GaP, H–Te defect pair (H_i–Te_P), charge +1, spin 1/2, about Cs symmetry, nucleus: P with 4 Ga at 2.36 Å, 2.36 Å from the atom with the most spin / hybrid DFT (HSE06) (remark: this charge is never the stable one; the isotropic part lacks core polarization) / A_iso(³¹P) 68.9 MHz / b(³¹P) (A∥ = a + 2b) 11.4 MHz